Computed values

## an O vacancy with added H near the interface of amorphous Al2O3 on β-Ga2O3(-201), 6.0 Å into the β-Ga2O3 from interface 1
HISS results
remark: one site in one model; a metastable level in HSE06; the passivant doesn't stay bonded at the defect; its depth differs with its charge; the same calculation in HSE06 missed its lab check
charge transition level (CTL) +3/+2 with the β-Ga2O3 VBM set to zero: 4.33 eV